Q: What does r²SCAN give for MoCa2SrN4 in Pbca?
A: The EFG V_zz (Sr) is -5.35 ×10²¹ V/m², the Sr-site field-gradient asymmetry parameter is 0.67, the abs(C_Q) for Sr is 39.4 MHz, the highest nuclear quadrupole resonance frequency of strontium is 6.33 MHz, the EFG V_zz (Mo) is 2.15 ×10²¹ V/m² and the Mo-site field-gradient asymmetry parameter is 1.

Q: What does r²SCAN give for Ir2CuZn3 in Cmmm?
A: The mean Ir Bader volume is 18.2 Å^3, the mean Cu Bader volume is 12.1 Å^3 and the mean Zn Bader volume is 10.3 Å^3.

Task: estimate the r²SCAN+U result for Mn2V3SbP6O24 in P1.
Answer: separation of the two highest valence bands in the VBM spin channel 0.10 eV and ΔE to VB top of opposite spin 0.07 eV

Task: estimate the r²SCAN result for Au3CuSr4 in Pmm2.
Answer: mean atomic volume 29.2 Å³/atom